{"compound": "bare (0001)-oriented β-Si3N4 surface", "system": "N atom (bonded to 2 C and Zr, and to Si of the surface; one of 3 alike) of intact adsorbed ZrCp(NMe2)3, adsorption density 0.67 nm⁻²", "method": "HSE06 ΔSCF on r2SCAN+rVV10 geometries", "remark": "not checked against measurements; the surface is metastable, as it has a lower form; partly dissociated, with a bond stretched by over 18%", "core-level N 1s binding-energy shift (relative to N bonded to 2 C and Zr in gaseous ZrCp(NMe2)3, a mean over 3 such atoms) [eV]": 1.89}
{"compound": "Si-N bond breaking in silicon oxynitride (modeled by the cluster Si(OSiH3)(NH2)2-NHSiH3) by H2O with assistance from NH3 in aqueous solution", "system": "with 3 extra explicit water molecules and 1 M etchant, via an associative route", "method": "ωB97M-V/SMD//B3LYP-D4", "remark": "this method missed its lab check", "electronic energy of the product complex relative to the separated reactants [kJ/mol]": -103.8}
{"compound": "amorphous In-Zn mixed oxide with a molar In-to-Zn ratio of 1:1", "system": "O atom (bonded to 3 In and 1 Zn; 3.33 Å from the defect) at interstitial H (charge -1; as a hydroxyl; nearest metals In at 2.5 Å, In at 2.7 Å, In at 2.8 Å, In at 2.8 Å and In at 3.1 Å)", "method": "DFT-r2SCAN", "remark": "such values missed their lab check; a learned potential made the glass; it may ionize in a larger cell; metals trap two of the electrons, and in HSE06 such forms are almost never as stable as charge +1", "quadrupole coupling C_Q of ¹⁷O [MHz]": -2.74, "field-gradient asymmetry η": 0.62}
{"compound": "4H-silicon carbide", "space_group": "P63mc, hexagonal", "system": "titanium–carbon defect pair (Ti(Si)–C(i)), 4H polytype, charge -1, spin 1/2, on the quasi-cubic site of Si, about Cs symmetry, nucleus: Ti with 5 C at 1.91 to 2.09 Å, part of the defect, 1.91 Å from the atom with the most spin", "method": "DD-PBE0 on HSE06 geometries", "net spin on the atom (in its Voronoi cell) [electrons]": 0.141}
{"compound": "the aqueous cleavage of the Si-N bond of Si(SiH3)2(NH2)-NHSiH3 (a cluster model of silicon-rich nitride) by HF with H3O⁺", "system": "3 further explicit waters, etchant at 1 mol/L, its parts already together, associative path", "method": "ωB97M-V/C-PCM//B3LYP-D4", "remark": "this method missed its lab check; no saddle was found, so a constrained structure stands in for it", "Gibbs energy of the third transition state relative to the separated reactants (Si-N breaks, 25 °C) [kJ/mol]": -47.0}
{"compound": "an adlayer of NH2 on Al-terminated Ni2Al3(10-11)", "system": "1.21 nm² cell", "method": "r2SCAN+rVV10//rev-vdW-DF2", "remark": "not checked against measurements; the surface itself rearranges", "mean formation energy per adsorbate (10.8 per nm², against NH3(g) and H2(g)) [eV]": -1.03, "mean formation energy per adsorbate (11.6 per nm², against NH3(g) and H2(g)) [eV]": -0.94, "mean formation energy per adsorbate (13.2 per nm², against NH3(g) and H2(g)) [eV]": -0.78}
{"compound": "V_O + N near the interface of amorphous Al2O3 on beta-Ga2O3(-201)", "system": "1.1 Å from interface 1 on the β-Ga2O3 side", "method": "DFT-HSE06", "remark": "one site in one model; this method missed its lab check", "isotropic N-14 hyperfine coupling of the atom with the most spin (charge state 0) [MHz]": 32.7}
{"compound": "reaction Si2Cl6* → 2 SiCl3* on Si-terminated IrSi(011) (axes b < a < c) precovered with 5.1 F per nm²", "system": "supercell area of 1.57 nm²", "method": "harmonic transition-state theory on RPBE//rev-vdW-DF2", "remark": "only an estimate, as no saddle converged; may be too fast, as any rise to the separated fragments isn't counted; the reactant is unbound in this method, so this means little", "log10 of the forward rate constant in s⁻¹ (200 °C)": -19.0, "log10 of the forward rate constant in s⁻¹ (300 °C)": -13.4, "log10 of the forward rate constant in s⁻¹ (400 °C)": -9.5}
{"compound": "hydroxylated monoclinic HfO2(-111), with 2.3 terminal OH and 2.3 bridging OH per nm²", "system": "band of the bend of OH bonded to Hf (one mode per cell) at the reacting site before the step O-H* + GaEt3 → O-GaEt2* + C2H6, 1.3 nm² cell", "method": "DFT-PBEsol", "remark": "such values missed their lab check in r2SCAN+rVV10", "harmonic wavenumber [cm-1]": 685}
{"compound": "Co substituting for Si at the (113) twin boundary in C54 TiSi2", "system": "1.4 solute atoms per nm², with a the shortest axis and c the longest", "method": "DFT-r2SCAN", "remark": "not checked against measurements", "segregation energy from the same sort of site in bulk TiSi2 (negative if bound) (most stable site) [eV]": -2.51}
{"compound": "fluorinated bixbyite In2O3(111) with 3.4 F/nm²", "system": "ligand transfer F* + SiHCl(CH3)2 → H* + SiFCl(CH3)2, which hands H to a top In atom (originally bonded to 3 O and 3 F), 1.78 nm² supercell", "method": "r2SCAN+rVV10", "remark": "not checked against measurements; the reagent may bind far more strongly at the surface's O", "adsorption energy before reaction (negative if bound) [eV]": -0.53}
{"compound": "the reaction (Cp)* → cyclo[CCHCHCHCH]* + H* on Si-terminated Mo5Si3(110)", "method": "rev-vdW-DF2", "remark": "this method missed its lab check", "activation barrier from the adsorbed reactant [eV]": 0.71}
{"compound": "SiH4 adsorbed on the (111) surface of Rh precovered with 2.5 Me-amd per nm²", "system": "1.57 nm² cell, Me-amd: N,N'-dimethylacetamidinate", "method": "rev-vdW-DF2", "remark": "it may split as it lands", "Si-H bond length within the adsorbate [Å]": 1.49}
{"compound": "GaP (gallium phosphide)", "system": "nitrogen–vacancy defect pair (N(P)–Va(Ga)), charge -2, spin 1/2, about C1 symmetry, nucleus: P with 4 Ga at 2.36 to 2.41 Å, 7.45 Å from the atom with the most spin", "method": "DFT-HSE06", "net spin on the atom (in its Voronoi cell) [electrons]": 0.031, "net s spin on the atom (in its PAW sphere) [electrons]": 0.002, "net p spin on the atom (in its PAW sphere) [electrons]": 0.018}
{"compound": "gas-phase abstraction Rh(EtCp)(CO)2 + H → Rh(cyclo[C(CH2CH2)CHCHCHCH])(CO)2 + H2", "method": "ωB97X-D3(BJ)", "C-H distance (reacting bond in the first reactant) [Å]": 1.10, "C-H Mayer bond order (reacting bond in the first reactant)": 0.97, "Hirshfeld charge on the Rh in the first reactant [e]": 0.21, "Hirshfeld charge on the C at the reaction site in the first reactant [e]": -0.12}
{"compound": "a-InGaZnO4 obtained at a quenching rate of 3 K ps⁻¹", "system": "O atom (bonded to 1 In and 2 Ga; to 2 In and 2 Ga without the defect; 2.72 Å from the defect) at an O vacancy holding one H (charge -1; as H on metal; the missing O was bonded to 1 In, 1 Ga and 2 Zn; nearest metals Zn at 1.3 Å, Ga at 1.9 Å, Zn at 1.9 Å, In at 2.6 Å and Ga at 3.2 Å)", "method": "DFT-r2SCAN", "remark": "such values missed their lab check; a learned potential made the glass; it may ionize in a larger cell; metals trap two of the electrons, and in HSE06 such forms are almost never as stable as charge +1", "quadrupole coupling C_Q of ¹⁷O [MHz]": -5.15, "field-gradient asymmetry η": 0.69}
{"compound": "second intermediate for Si-N bond breaking in Si3N4 wet etching by aqueous HF (cluster model Si(NH2)2(OH)-NHSiH3)", "system": "no further explicit waters, etchant at 1 mol/L, associative path; at this point: adduct", "method": "ωB97M-V/SMD//B3LYP-D4", "Si-N Wiberg bond order (bond to the leaving group)": 0.37, "intrinsic atomic orbital charge on the central Si [e]": 1.78, "intrinsic atomic orbital charge on the leaving N [e]": -0.94, "Si-F Wiberg bond order (new bond)": 0.53}
{"compound": "gas-phase ligand-exchange reaction WH(O)F3 + SiH4 → WH2(O)F2 + SiH3F", "method": "transition-state theory with Eckart tunneling on ωB97M-V//ωB97X-D3(BJ) (ωB97X-V for some structures)", "remark": "not checked against measurements; part of the path wasn't followed, so the barrier may be higher", "log10 of the rate constant in cm³ molecule⁻¹ s⁻¹ (100 °C, high-pressure limit)": -23.7, "log10 of the rate constant in cm³ molecule⁻¹ s⁻¹ (200 °C, high-pressure limit)": -21.5, "log10 of the rate constant in cm³ molecule⁻¹ s⁻¹ (300 °C, high-pressure limit)": -20.1, "log10 of the rate constant in cm³ molecule⁻¹ s⁻¹ (400 °C, high-pressure limit)": -19.0}
{"compound": "extra oxygen atom in an interstitial position near the (001) Si/SiO2 boundary (atomistic model 2)", "system": "a-SiO2, 5.7 Å from interface 2, bonding 1 O + 1 Si (charge 0) / 2 Si (charge -2)", "method": "HISS", "remark": "one site in one model; a metastable level in HSE06; the same calculation in HSE06 missed its lab check", "transition level above valence band of Si (0/-1) [eV]": 1.19, "transition level above valence band of Si (-1/-2) [eV]": 0.71}
{"compound": "N on O's site near the interface of amorphous HfO2 on amorphous InGa3Zn2O8", "system": "2.3 Å into the amorphous InGa3Zn2O8 from interface 1", "method": "HISS", "remark": "one site in one model; the glass itself may hold the carrier; includes a wider rearrangement of the stack; the same calculation in HSE06 missed its lab check", "transition level above valence band of amorphous InGa3Zn2O8 (0/-1) [eV]": 3.49}
{"compound": "a-SiO2 with one OH per six Si and one extra Sn atom", "system": "charge state q = 0, lowest-energy site per supercell, averaged over supercells", "method": "DD-PBE0 on r2SCAN geometries", "remark": "not checked against measurements; the glass is a bond-switching model", "solution energy (against a free Sn atom) [eV]": -1.72}
{"compound": "a-In–Ga–Zn–O with cation ratio In:Ga:Zn = 1:4:1", "system": "Ga atom (bonded to 5 O at 1.86 to 2.07 Å), sample 7, generated by quenching, no defect introduced", "method": "LAK on r2SCAN geometries", "remark": "such values missed their lab check; a learned potential made the glass", "quadrupole coupling C_Q of ⁷¹Ga [MHz]": -14.4}
{"compound": "amorphous SiBCN with 8 at.% H (Si28B24N54C8H10 model)", "system": "one Xe atom, at one cell's bottleneck, in a ring of 5 Si, 4 B, 1 C and 8 N atoms, centred 1.65 Å from the nearest atom of the undisturbed glass, closest contact Xe to H 2.00 Å", "method": "r2SCAN+rVV10", "remark": "the glass is a bond-switching model", "length of the hop over the barrier [Å]": 3.7, "largest net move of an atom of the glass in the hop over the barrier [Å]": 1.4, "barrier of that single hop from its shallower side (at coarser settings) [eV]": 0.38, "barrier of that single hop from its deeper side (at coarser settings) [eV]": 2.18}
{"compound": "amorphous In-Zn oxide (In:Zn = 1:3)", "system": "Zn atom (bonded to 5 O; to 4 O without the defect; 2.67 Å from the defect) at interstitial H (charge -1; as a hydroxyl; nearest metals Zn at 2.5 Å, In at 2.5 Å, Zn at 2.6 Å, In at 2.7 Å and Zn at 2.7 Å)", "method": "HSE06 on r2SCAN geometries", "remark": "such values missed their lab check; a learned potential made the glass; it may ionize in a larger cell; metals trap two of the electrons, and in HSE06 such forms are almost never as stable as charge +1", "quadrupole coupling C_Q of ⁶⁷Zn [MHz]": 26.5}
{"compound": "bilayer of MoSiGeN4 (N-Si-N-Mo-N-Ge-N from the bottom) in AbBcBbA AbBcBbA stacking", "system": "stacking sequence read from the bottom up, capital letters denote anions", "method": "HSE06-D3(BJ) on r2SCAN+rVV10 geometries", "remark": "not checked against measurements; sensitive to the layer spacing, which this method didn't relax", "energy relative to AbBcBbA BcCaCcB stacking [meV per unit cell]": 91.43}
{"compound": "an extra Br atom in amorphous TiSi", "system": "in one cell, at the highest saddle of the easiest endless path, with nearby atoms Ti 2.40, Ti 2.42, Ti 2.47, Ti 2.68, Ti 3.00 Å away, without zero-point energy", "method": "DFT-r2SCAN", "remark": "not checked against measurements; a saddle's energy may be too low, if the glass itself settled; for H in metallic glasses such barriers are mostly above the measured ones; a learned potential made the glass", "activation energy of permeation (per atom, from Br2 gas) [eV]": 3.78}
{"compound": "H2 on the bare GaN(10-10) surface", "system": "molecular adsorption, coverage 1.01 nm⁻²", "method": "RPBE-D3//r2SCAN+rVV10", "remark": "not checked against measurements; at best metastable, as a reacted form is lower in r2SCAN+rVV10", "adsorption energy (negative if bound) [eV]": -0.13}
{"compound": "vapor-phase conversion of Pt(CH3)2(CO) into Pt(CH3)2(NH2)2(CO) via N2H4 oxidative addition", "method": "PW6B95-D3(BJ)//ωB97X-D3(BJ)", "remark": "the same calculation in ωB97M-V missed its lab check on activation energies; spin-contaminated", "activation enthalpy at 298 K (from separated reactants, singlet path) [kJ/mol]": 137.5}
{"compound": "bare AlN(10-10)", "system": "N atom (in C2H6N; bonded to 2 C, and to Al of the surface) of reacted ZrCp(NMe2)3 (split into C9H17N2Zr (on Al and N) and C2H6N (on Al)), coverage 0.59 per nm²", "method": "PBEsol ΔSCF on r2SCAN+rVV10 geometries", "remark": "not checked against measurements; other products may be lower", "core-level N 1s binding-energy shift (relative to N bonded to 2 C and Zr in gaseous ZrCp(NMe2)3, a mean over 3 such atoms) [eV]": -0.46}
{"compound": "gas-phase ion-pair formation e⁻ + Se(NH2)(NEt2) → Se(NEt2)⁺ + NH2⁻ + e⁻", "method": "CCSD(T)//ωB97X-D3(BJ)", "remark": "not checked against measurements", "thermochemical threshold energy at 0 K [eV]": 8.87}
{"compound": "ZrO2 with the monoclinic P21/c structure and dual cation substitution by Al (12.5%) and Mo (6.25%)", "system": "zero pressure, one Zr26Al4Mo2O64 SQS", "method": "r2SCAN+rVV10", "remark": "the monoclinic phase is strongly distorted", "mean bond length of Mo [Å]": 1.885}
{"compound": "NbAl3 (niobium trialuminide)", "space_group": "I4/mmm, tetragonal", "system": "D0₂₂ structure, equibiaxial tension in (001), normal direction relaxed", "method": "DFT-r2SCAN", "volume change (at 0.8% biaxial strain) [%]": 1.3, "volume change (at 2% biaxial strain) [%]": 3.3, "volume change (at 4% biaxial strain) [%]": 6.6, "volume change (at 6% biaxial strain) [%]": 9.9, "volume change (at 8% biaxial strain) [%]": 13.1, "volume change (at 10% biaxial strain) [%]": 16.2}